r²SCAN+rVV10 predicts that C4CoN3 (#12) has a heat of formation of 0.48 eV atom⁻¹. DFT (r2SCAN) predicts that Ca3Ga4Ni4 (#217) has a heat of formation of -0.51 eV atom⁻¹. DFT (r2SCAN) predicts that ordered Ga0.6Al0.4As (#8) has a heat of formation of -0.52 eV atom⁻¹. LAK gives Na5ZnSiP (P-6m2) a heat of formation of -0.25 eV atom⁻¹. DFT (r2SCAN) gives MgRu2Sb (#225) a heat of formation of -0.23 eV atom⁻¹. DFT (PBE) gives KCuMn3S4 (Ima2) a heat of formation of -0.73 eV atom⁻¹. r²SCAN+U gives As3CrO6 (#46) a heat of formation of -1.55 eV atom⁻¹. DFT (r2SCAN) predicts that B2BaMgO5 (#5) has a heat of formation of -2.91 eV atom⁻¹.